Simulation summary

Q: What does BEEF-vdW give for a substitutional Bi impurity at the Se site (Bi<sub>Se</sub>) (site 2 of 2) in MoSeTe (#44) (1 of 8 replaced) (remark: doubtful: it includes the strain energy of another functional's geometry)?
A: The ΔE<sub>sub</sub> is 2.0 eV.

Q: What does SevenNet-0 (machine-learned potential) give for a substitutional Mn impurity at the Nb site (Mn<sub>Nb</sub>) in Nb<sub>3</sub>Te<sub>4</sub> (#176) (1 of 18 replaced)?
A: The ΔE<sub>sub</sub> is 1.0 eV.

Task: estimate the r²SCAN result for P substituting for Si (next to 2 Ge and 2 Si) in Sn5Ge3Si4 (Pm) (1 in 8).
Answer: ΔE<sub>sub</sub> 0.4 eV

Q: What does LDA give for a substitutional Zn impurity at the Au site (Zn<sub>Au</sub>) (4-fold site) in Al<sub>4</sub>Au<sub>3</sub>Sr<sub>2</sub>Sb (#115) (1 of 12 replaced) (remark: doubtful: it includes the strain energy of another functional's geometry)?
A: The ΔE<sub>sub</sub> is 0.8 eV.

Q: What does r²SCAN give for Mg substituting for In in PdNiIn4 (Fmmm) (1 in 16)?
A: The ΔE<sub>sub</sub> is -0.3 eV.

Task: estimate the GGA-PBEsol result for a substitutional In impurity at the Cd site (In<sub>Cd</sub>) (site 1 of 3) in Hg<sub>5</sub>Cd<sub>3</sub>Se<sub>8</sub> (#6) (1 of 6 replaced).
Answer: ΔE<sub>sub</sub> 0.3 eV

Task: estimate the GGA-PBEsol result for a substitutional Ga impurity at the Sn site (Ga<sub>Sn</sub>) (site 2 of 3) in Sn<sub>7</sub>Ir<sub>5</sub> (#107) (1 of 21 replaced).
Answer: ΔE<sub>sub</sub> 0.1 eV

Task: estimate the LDA result for Y substituting for Pd in PdSe2 (Pa-3) (1 in 8) (remark: doubtful: it includes the strain energy of another functional's geometry).
Answer: ΔE<sub>sub</sub> -2.2 eV

Task: estimate the r²SCAN result for a substitutional Pd impurity at the Pt site (Pd<sub>Pt</sub>) in Pt<sub>2</sub>Co (#139) (1 of 18 replaced).
Answer: ΔE<sub>sub</sub> 0.1 eV

Q: What does r2SCAN+D3(BJ) give for a substitutional P impurity at the Cu site (P<sub>Cu</sub>) in chalcopyrite AlCuSe<sub>2</sub> (#122) (1 of 10 replaced) (remark: doubtful: it includes the strain energy of another functional's geometry)?
A: The ΔE<sub>sub</sub> is 3.0 eV.

Task: estimate the optB86b-vdW result for a substitutional Pd impurity at the Fe site (Pd<sub>Fe</sub>) (15-fold site) in xifengite (Fe<sub>5</sub>Si<sub>3</sub>) (1 of 20 replaced) (remark: doubtful: it includes the strain energy of another functional's geometry).
Answer: ΔE<sub>sub</sub> -0.1 eV

Q: What does r²SCAN give for a substitutional Sb impurity at the P site (Sb<sub>P</sub>) (site 3 of 3) in Al<sub>2</sub>Ga<sub>3</sub>P<sub>5</sub> (#5) (1 of 15 replaced)?
A: The ΔE<sub>sub</sub> is 1.1 eV.

Task: estimate the rVV10 result for a substitutional Mn impurity at the S site (Mn<sub>S</sub>) (site 1 of 3) in ZrS<sub>3</sub> (#11) (1 of 24 replaced) (remark: doubtful).
Answer: ΔE<sub>sub</sub> 1.2 eV

Q: What does r2SCAN+D3(BJ) give for a substitutional S impurity at the O site (S<sub>O</sub>) in ScSrPO (#26) (1 of 8 replaced)?
A: The ΔE<sub>sub</sub> is 2.8 eV.

Task: estimate the LDA result for Cd substituting for Ag in Ba2AgZn3 (Fmmm) (1 in 4) (remark: doubtful: it includes the strain energy of another functional's geometry).
Answer: ΔE<sub>sub</sub> 0.1 eV

Q: What does HSE06 give for a substitutional Bi impurity at the Sn site (Bi<sub>Sn</sub>) in SnNb<sub>4</sub>C<sub>2</sub>P (#187) (1 of 4 replaced) (remark: doubtful: it includes the strain energy of another functional's geometry)?
A: The ΔE<sub>sub</sub> is 0.9 eV.

Task: estimate the LDA result for a substitutional Ga impurity at the Cd site (Ga<sub>Cd</sub>) (site 2 of 5) in ZnCd<sub>7</sub>S<sub>8</sub> (#38) (1 of 14 replaced) (remark: doubtful: it includes the strain energy of another functional's geometry).
Answer: ΔE<sub>sub</sub> 0.5 eV

Task: estimate the LDA result for Zr substituting for Ti in TiAgZn6 (P4/mmm) (1 in 4) (remark: doubtful: it includes the strain energy of another functional's geometry).
Answer: ΔE<sub>sub</sub> -0.2 eV

Q: What does r²SCAN give for Ga substituting for B (site 4 of 4) in W3CrB4 (P1) (1 in 16)?
A: The ΔE<sub>sub</sub> is 2.6 eV.

Q: What does MACE-MPA-0+D3(BJ) (machine-learned potential) give for a substitutional Ba impurity at the Rb site (Ba<sub>Rb</sub>) in NbRbOBr<sub>4</sub> (#5) (1 of 4 replaced)?
A: The ΔE<sub>sub</sub> is -2.4 eV.

Task: estimate the rev-vdW-DF2 result for a Sn-on-Bi substitution (SnBi) in Pd9Al2Bi (P4/mmm, no. 123) (1 in 4) (remark: doubtful: it includes the strain energy of another functional's geometry).
Answer: ΔE<sub>sub</sub> -1.1 eV

Q: What does GGA-PBEsol give for a substitutional Sb impurity at the As site (Sb<sub>As</sub>) in Sc<sub>3</sub>AsS<sub>2</sub> (#164) (1 of 4 replaced)?
A: The ΔE<sub>sub</sub> is 1.4 eV.

Task: estimate the r²SCAN result for a substitutional Se impurity at the Sb site (Se<sub>Sb</sub>) (site 2 of 2) in Sc<sub>4</sub>AsSb<sub>3</sub> (#65) (1 of 12 replaced).
Answer: ΔE<sub>sub</sub> -1.7 eV

Q: What does r²SCAN give for a substitutional Hg impurity at the Cd site (Hg<sub>Cd</sub>) in CdNi<sub>4</sub>Pr (#216) (1 of 4 replaced) (remark: doubtful: it includes the strain energy of another functional's geometry)?
A: The ΔE<sub>sub</sub> is -0.3 eV.